First-principles data

Compound & Space group & Case & Functional & Remark & Result \\
\hline
α-cristobalite SiO2(101) with 4.9 single silanols per nm² & - & reaction O-H* + GaMe3 → O-GaMe2* + CH4 (first ligand exchange), 1.63 nm² cell & ωB97M-V//r²SCAN+rVV10 with a CCSD(T) cluster correction & not checked against measurements & adsorption energy before reaction (negative if bound) -0.80 eV; reaction energy (from the separated reactants to the separated products) -1.45 eV; reaction energy (from the separated reactants to the adsorbed products, before desorption) -1.66 eV; desorption energy of the gaseous product 0.21 eV \\
low-density a-InGaZnO$_4$ (ρ = 5.53 g/cm³) & - & O atom (of a hydroxyl; neighbours In at 2.15 Å (which has 6 O), In at 2.19 Å (6 O), In at 2.48 Å (6 O); H at 0.964 Å; 0.96 Å from the defect) at interstitial H (charge +1; as a hydroxyl; nearest metals In at 2.6 Å, Zn at 2.7 Å, In at 2.8 Å, Ga at 3.0 Å and In at 3.1 Å) & LAK ΔSCF on r²SCAN geometries & a learned potential made the glass; without the cell's charged background, about 0.2 eV higher per unit of positive charge & core-level O 1s binding-energy shift (relative to its element's mean in the defect-free film) 1.56 eV \\
amorphous Si$_{40}$O$_{40}$N$_{18}$C$_{10}$H$_{14}$ cell representing SiOCN with 11 at.% H & - & reaction Si-N + H2 → Si-H + H-N of one molecule with one Si-N bond, at a single typical bond 1.77 Å long, where the attacked Si has 1 Si–O, 2 Si–N and 1 Si–C bonds and the leaving N has 3 N–Si bonds, the reacting one at 107° and 122° to the others & r²SCAN on r²SCAN+rVV10 geometries & the same calculation in r2SCAN+rVV10 missed its lab check on reaction energies; the glass is a bond-switching model; the attacked bond doesn't fully break & reaction energy (from the free gas and the empty glass, negative if favourable) 1.54 eV \\
the reaction SiBrCl3* → SiBrCl2* + Cl* on Si-terminated NbSi2(10-12) & - & - & harmonic transition-state theory on rev-vdW-DF2 & this method missed its lab check on barriers & log10 of the forward rate constant in s⁻¹ (200 °C) 8.1; log10 of the forward rate constant in s⁻¹ (300 °C) 8.9; log10 of the forward rate constant in s⁻¹ (400 °C) 9.4; log10 of the backward rate constant in s⁻¹ (300 °C, per site at unit coverages) -2.8; log10 of the reaction probability per collision from the gas (300 °C) -4.3 \\
the reaction NH3* + O* → NH2* + OH* on Ir(211) & - & - & r²SCAN+rVV10//rev-vdW-DF2 & not checked against measurements & reaction energy (each species adsorbed separately) -0.39 eV \\
C$_2$H$_5$(a) → C$_2$H$_4$(a) + H(a) on IrAl(110)-Al/Ir & - & - & harmonic transition-state theory on RPBE//rev-vdW-DF2 & - & log10 of the forward rate constant in s⁻¹ (200 °C) 5.9; log10 of the forward rate constant in s⁻¹ (300 °C) 7.0; log10 of the forward rate constant in s⁻¹ (400 °C) 7.8; log10 of the backward rate constant in s⁻¹ (300 °C, per site at unit coverages) 2.0 \\
gaseous tert-butylamine (tBuNH2) & - & C atom (bonded to N and 3 C), isolated-molecule calculation & r²SCAN+rVV10 & - & bond length C-N 1.47 Å; bond length C-C 1.53 Å \\
the gas-phase reaction AlCl3(CO) → AlCl3 + CO & - & - & a collision-limit estimate on ωB97M(2)//PBE0-D3(BJ) & not checked against measurements & log10 of an upper bound on the high-pressure rate constant in s⁻¹ (200 °C) 11.8; log10 of an upper bound on the high-pressure rate constant in s⁻¹ (300 °C) 12.7 \\
gaseous MoO(NH2)2 & - & name: diamidooxomolybdenum & ωB97M-V//ωB97X-D3(BJ) & - & Mo 4d share of the extra electron's orbital in the relaxed anion 63 %; Mo 5s share of the extra electron's orbital in the relaxed anion 31 %; root-mean-square radius of the extra electron's orbital in the relaxed anion 1.8 Å \\
2H-tungsten disulfide & - & K substituting for W & DD-RSH-CAM & - & distance from the K atom to its nearest neighbour, S (charge 0) 2.58 Å; displacement of the K atom from the lattice site (charge 0) 0.47 Å; distance from the K atom to its nearest neighbour, S (charge -1) 2.62 Å; displacement of the K atom from the lattice site (charge -1) 0.26 Å; distance from the K atom to its nearest neighbour, S (charge -2) 2.65 Å; displacement of the K atom from the lattice site (charge -2) 0.03 Å \\
7-layer stack of BN in Ab Bc Ca Ab Bc Ca Ab stacking & - & stacking listed bottom to top, anions in uppercase & rev-vdW-DF2 & not checked against measurements & computed band gap 3.59 eV \\
titanium disilicide & Fddd, no. 70 & Zn diffusion by exchange with a vacancy, Si sublattice, paired with V_Si, lattice parameters a < b < c, rich limits at the elemental references or the onset of spontaneous vacancy formation, other compounds not considered & optB86b-vdW on r²SCAN geometries & the same calculation in r2SCAN missed its lab check; diffusion in real samples may be far faster & activation energy of diffusion with equilibrium vacancies (Ti-rich) 2.34 eV; activation energy of diffusion with equilibrium vacancies (Si-rich) 3.17 eV \\
gas-phase DI channel e⁻ + SnClI$_3$ → 2e⁻ + SnI$_3$⁺ + Cl & - & - & r²SCAN-D4//ωB97X-D3(BJ) & not checked against measurements & thermochemical threshold energy at 0 K 11.07 eV \\
zinc-blende ZnSe & F-43m & vacancy of Se next to interstitial H, charge +1, C2v symmetry, local vibrational mode: the 2nd highest of 3, a bend or wag of H across its bonds to Zn and Zn & PBEsol at r²SCAN's lattice & - & harmonic wavenumber (64-site cell, one k-point) 742 cm-1 \\
the aqueous cleavage of the Si-O bond of SiF3-OSi(OH)3 (a cluster model of SiO2) by H2SO4 & - & 3 further explicit waters, etchant at 1 mol/L, its parts already together, associative path & r²SCAN-D4/SMD//B3LYP-D4 & this method missed its lab check; the change with temperature is unreliable & log10 of the Eyring rate per bond in s⁻¹ (80 °C, 1 mol/L of preassociated etchant) 2.5; log10 of the Eyring rate per bond in s⁻¹ (160 °C, 1 mol/L of preassociated etchant) 2.3 \\
clean Ru(0001) surface & - & reaction C5H14NSi* + H2O → SiMe3(NMe2) + OH* at a full inhibitor layer of (dimethylamino)trimethylsilane (bound by SiMe3(NMe2) → SiC5H14N* + ½ H2; 1.9 per nm²), supercell area 1.57 nm², p$_{gas}$ = 10 Pa & transition-state theory on r²SCAN+rVV10 & this method missed its lab check on layers' densities and losses & Arrhenius activation energy of the reaction from the adsorbed state (250 °C) 0.87 eV; log10 of the prefactor of the reaction from the adsorbed state in s⁻¹ (250 °C) 13.2; log10 of the rate constant of the reaction from the adsorbed state in s⁻¹ (250 °C) 4.8; log10 of the reverse rate constant in s⁻¹ (250 °C) 5.8; Arrhenius activation energy of desorption of the gaseous product (250 °C) 1.12 eV; log10 of the prefactor of desorption of the gaseous product in s⁻¹ (250 °C) 18.8 \\